DFT results

Q: What does r²SCAN+rVV10 give for PaTl3Po4 (Cmmm)?
A: The mean electron effective mass is 7.90 m_e.

Task: estimate the r²SCAN+rVV10 result for C18H12F4MnN2O6 (P-1).
Answer: mean electron effective mass 3.90 m_e

Task: estimate the r²SCAN result for NaCaMnH6 (F-43m).
Answer: mean electron effective mass 3.10 m_e

Q: What does r²SCAN give for MgOs2O6 (P42/mnm)?
A: The mean electron effective mass is 1.40 m_e.

Task: estimate the r²SCAN+rVV10 result for C7H9NO6S (P-1).
Answer: mean electron effective mass 3.60 m_e

Q: What does r²SCAN give for Ag3(SO4)Cl (P-43m)?
A: The mean electron effective mass is 0.40 m_e.

Q: What does r²SCAN+rVV10 give for C20H20MnN2O8 (P-1)?
A: The mean electron effective mass is 3.30 m_e.

Q: What does r²SCAN+rVV10 give for Rb2TcI4Br2 (I4/mmm)?
A: The mean electron effective mass is 2.50 m_e.